{"formula": "gallium nitride", "case": "point defect Co(i), q = +1, S = 1, approx. C3v", "xc": "PBEsol on HSE06 geometries", "net spin on all the Co atoms [electrons]": 1.68, "net spin on all the Ga atoms [electrons]": 0.05, "net spin on all the N atoms [electrons]": 0.28}